Formula	Space group	Case	Theory	Remark	E − E(P63/mmc) [meV/atom]
Ni2In	Cmcm, no. 63	-	WC	doubtful: it includes the strain energy of another functional's geometry	-22.77
Pt2Sn3	R-3c, no. 167	-	MS-PBEl	doubtful: it includes the strain energy of another functional's geometry	73.46
TiO2	P6222, no. 180	started as P6222	Buckingham (force field)	-	13.80
wurtzite HgTe	P63mc	-	HSE06 hybrid DFT	doubtful: it includes the strain energy of another functional's geometry	-170.4
Y2TeS	R-3m, no. 166	-	AM05	doubtful: it includes the strain energy of another functional's geometry	43.58
Mg2ZnAl	P4mm, no. 99	-	WC	doubtful: it includes the strain energy of another functional's geometry	-32.26
Mn3Sn	Pm-3n	-	DFT-LDA	not the ground state; doubtful: it includes the strain energy of another functional's geometry	87.16
Sc2AsSb	P4/mmm, no. 123	-	HSE03	doubtful: it includes the strain energy of another functional's geometry	60.36
HfSb	R3m, no. 160	-	PET-OMat-S (machine-learned potential)	-	35.31
ZnTe	P63/mmc, no. 194	started as Cmcm	r2SCAN meta-GGA	doubtful: it relaxed to a cell whose proportions differ from the given one's by over 8%	0.54
PdTe	F-43m, no. 216	-	RPA@r²SCAN	-	295.6
1T-NbS2	-	-	r2SCAN meta-GGA	doubtful: it includes the strain energy of another functional's geometry	19.28
Hf2N2Se	P-3m1, no. 164	-	optB86b-vdW	-	14.44
InSe	P63/mmc	started as wurtzite	RPA@r²SCAN	-	274.6
CaHgGe	P4/nmm, no. 129	-	vdW-DF-C09	doubtful: it includes the strain energy of another functional's geometry	41.90
LiS	F-43m, no. 216	-	RPA@r²SCAN	-	712.6